According to DFT (r2SCAN), tetragonal ordered Cd0.8Zn0.2Se in No. 82 has a direction-averaged hole mass mh (harmonic mean) of 0.239 m₀.
According to OFR2, rhombohedral F6MoPb in No. 166 has a near-Fermi-level density of states (DOS, window half-width ≈ 0.2 eV) of 0.893 states/eV per atom, a spin polarization near EF of 100 % and a largest atomic spin magnetic moment of 1.700 Bohr magnetons.